Calculated properties

## Li8TaO6 (lithium tantalum oxide) in P-1
DFT (r2SCAN) results
magnetic moment: 0.00 μB/atom

## SbAs2Se6 in C2/c
DFT (r2SCAN) results
intraband plasma energy at the r2SCAN level: 2.11 eV
ρ(300 K) for 8 nm × 8 nm wire from r2SCAN: 148.8 μΩ cm
ρ_ph(77 K) from Ziman's formula with r2SCAN: 54.21 μΩ cm
electron momentum relaxation time at room temperature (Drude model): 4.43 fs
r2SCAN relative temperature coefficient of the electron-phonon resistivity, d(ln ρ)/dT, at room temperature: 0.342 % per K
resistivity ratio of the least conductive to the most conductive direction at the r2SCAN level: 5.47

## Bi3InTe4 in Pm
r2SCAN+rVV10 results
transport spin polarisation P_t (negative for minority spin): 0.00 %
√⟨v_F²⟩: 3.10 10⁵ m/s
lowest plasma frequency ω_p along any direction: 0.69 eV
resistivity × mean free path (ρλ): 164.8 10⁻¹⁶ Ω m²
ρλ along the best axis: 132.8 10⁻¹⁶ Ω m²
resistivity times electron mean free path along the axis where the product is largest: 300.8 10⁻¹⁶ Ω m²

## Na17Fe5O16 in Cm, gap: HSE06, wavelength: 248, period: 100, width: 30, height: 150
r2SCAN+U with the gap of HSE06, with independent particles results
index of refraction of the film at 248 nm: 2.24
film extinction coefficient at 248 nm: 0.45

## Ti-V-Fe compound Ti5VFe4 in R-3m, (11-23)-oriented surface
DFT (r2SCAN) results
γ_surf: 2.45 J/m2

## HgCd2Te2Se in I-4m2
r2SCAN+rVV10 results
B_0: 46 GPa

## Li2CdTiO4 in Pmn21, (010) surface
DFT (r2SCAN) results
γ_surf: 0.49 J/m2

## BaCuSiTe3 in Pc
hybrid DFT (HSE06) results
theoretical minimum direct energy gap: 2.50 eV
density: 5.24 g/cm^3
formation energy ΔE_cp relative to the most competing phases: -12 meV/atom
measured: BaCuSiTe3 (monoclinic): density 5.444 g/cm³ (from X-ray cell)

## MgAl2O4 spinel in Fd-3m, temperature: 300
Boltzmann equation in PBEsol results
directionally averaged lattice thermal conductivity κ_l at room temperature from the phonon BTE with PBEsol force constants: 33.25 W m⁻¹ K⁻¹
lattice thermal conductivity along the least conductive direction at room temperature (BTE, PBEsol): 33.25 W m⁻¹ K⁻¹
ratio of highest to lowest directional lattice thermal conductivity at room temperature from the Boltzmann transport equation with PBEsol: 1.00
mean relative phonon linewidth at room temperature (BTE, PBEsol): 0.80 %
relative contribution of phonon coherences to the lattice thermal conductivity at room temperature (BTE, PBEsol): 3.52 %
measured: thermal conductivity 15.1 W/(m K) (spinel, ceramic)

## Bi5Ga2O12 (bismuth gallium oxide) in C2/m
DFT (r2SCAN) results
formation enthalpy: -1.36 eV atom⁻¹

## MnCrF5 (manganese chromium fluoride) in C2/c
r2SCAN+U results
density: 3.71 g/cm^3
formation energy ΔE_cp relative to the most competing phases: 15 meV/atom
measured: MnCrF5 (orthorhombic): density 3.72 g/cm³

## Ga4V2O9 in C2/c
r2SCAN+U results
MFP above which phonons contribute half of κ_L at room temperature from the Boltzmann transport equation with r²SCAN+U: 48.6 nm
Γ_4ph/Γ_total of heat-carrying phonons at room temperature (r2SCAN+U, BTE): 5.9 %

## CdGa4Sb4S in R3m
G0W0 with spin-orbit coupling results
theoretical bandgap energy: 0.53 eV

## ZnIn2Te4 (zinc indium telluride) in I-4
hybrid DFT (HSE06) results
static dielectric constant: 11.0

## HgZnO2 (mercury zinc oxide) in R-3m
hybrid DFT (HSE06) results
N_v*K* for holes (HSE06): 9.4
HSE06 hole effective mass along the lightest direction: 0.87 mₑ
largest eigenvalue of the HSE06 hole effective mass tensor: 1.54 mₑ
minimum vertical separation between the two highest valence bands near the VBM (HSE06): 0.05 eV
assured hole Fermi surface complexity factor (HSE06): 9.4
assured hole density-of-states effective mass (HSE06): 5.48 mₑ

## Sr(SeH)I in P6_3mc
r2SCAN+rVV10 results
density: 3.91 g/cm^3
formation energy ΔE_cp relative to the most competing phases: 35 meV/atom
atomization energy per atom: 3.40 eV atom⁻¹